suspended 5-cation-layer-thick membrane cut parallel to the (011) plane of polar orthorhombic HfO2 (Pmn2_1), indexed on a 3.4 × 5.1 × 3.8 Å cell, 1×2 cell, with 1 × (O²⁻ added on the positive face and O²⁻ taken off on the negative face) per 87 Å² cell by r2SCAN+rVV10 (remark: not checked against measurements; it may have no barrier to the lower form; only metastable) => percentage change from bulk in the separation of cation layers 1 and 2 (labelled from the positively polarised face) -0.8 %, percentage change from bulk in the separation of cation layers 2 and 3 (labelled from the positively polarised face) -0.5 %, percentage change from bulk in the separation of cation layers 3 and 4 (labelled from the positively polarised face) 0.3 %, percentage change from bulk in the separation of cation layers 4 and 5 (labelled from the positively polarised face) -0.8 %
unsupported (-101) nanosheet comprising 8 cationic layers of m-ZrO2 (P21/c), adsorbate density 1 HF/35 Å² on each face by r2SCAN+rVV10 (remark: not checked against measurements) => cation layer 1–2 spacing change vs. bulk (layer 1 at surface, avg. of both sides) -5.5 %, cation layer 2–3 spacing change vs. bulk (layer 1 at surface, avg. of both sides) 3.6 %, cation layer 3–4 spacing change vs. bulk (layer 1 at surface, avg. of both sides) 0.5 %, cation layer 4–5 spacing change vs. bulk (layer 1 at surface, avg. of both sides) 0.1 %
free-standing (101) slab of polar orthorhombic (Pca21) Hf0.5Zr0.5O2 with 8 cation layers, polar along c, Hf and Zr ordered in alternate layers, positive face carrying 1 extra NH2⁻ and negative face 1 extra H⁺ per 37 Å² by r2SCAN+rVV10 (remark: not checked against measurements) => percentage change from bulk in the separation of cation layers 1 and 2 (labelled from the positively polarised face) -9.0 %, percentage change from bulk in the separation of cation layers 2 and 3 (labelled from the positively polarised face) 2.3 %, percentage change from bulk in the separation of cation layers 3 and 4 (labelled from the positively polarised face) 0.5 %, percentage change from bulk in the separation of cation layers 4 and 5 (labelled from the positively polarised face) 0.1 %, percentage change from bulk in the separation of cation layers 5 and 6 (labelled from the positively polarised face) -1.7 %, percentage change from bulk in the separation of cation layers 6 and 7 (labelled from the positively polarised face) 4.9 %